{"formula": "hcp elemental silver (0001)", "case": "7.3 Å thin film", "xc": "PET-OMAD-S (machine-learned potential)", "surface energy [J/m2]": 0.98, "observed": "Ag (Fm-3m): mean surface energy 1.1 J/m² (solid-vapour, at the melting point)"}
{"formula": "cubic copper(I) oxide (111)", "sg": "Pn-3m, #224", "case": "7.3 Å thin film", "xc": "LDA", "remark": "doubtful: it includes the strain energy of another functional's geometry", "surface energy [J/m2]": 1.39}
{"formula": "cubic rubidium fluoride (001)", "sg": "Fm-3m, #225", "case": "13.7 Å thin film", "xc": "LAK", "remark": "doubtful: it includes the strain energy of another functional's geometry", "surface energy [J/m2]": 0.21}
{"formula": "tetragonal Ni2CaAs2 (100)", "sg": "I4/mmm, #139", "case": "8.2 Å thin film", "xc": "LDA", "surface energy [J/m2]": 1.28}